First-principles data

compound & case & functional & binding energy per unit area between the two layers [J/m2] \\
\hline
lead iodide & 2D slab, two layers, parallel, I over a deeper I & MACE-MPA-0+D3(BJ) (machine-learned potential) & 0.185 \\
ordered In0.5Ga0.5S & 2D slab, two layers, turned 180°, S over In & PBE+D3(BJ) & 0.281 \\